At the PET-OMat-S (machine-learned potential) level, AlVSrS4 (P4/nbm) shows a C44 of 8.44 GPa, a Voigt-Reuss-Hill Poisson ratio ν_VRH of 0.321, a polycrystalline P-wave velocity of 4.187 km s⁻¹, a polycrystalline shear wave velocity of 2.150 km s⁻¹ and a θ_D from the mean sound velocity of 246.8 K.
At the PET-OMAD-S (machine-learned potential) level, WTaSi2C4 (P3m1) shows a C44 of 49.55 GPa, a Voigt-Reuss-Hill Poisson ratio ν_VRH of 0.331, a polycrystalline P-wave velocity of 6.337 km s⁻¹, a polycrystalline shear wave velocity of 3.183 km s⁻¹ and a θ_D from the mean sound velocity of 466.7 K.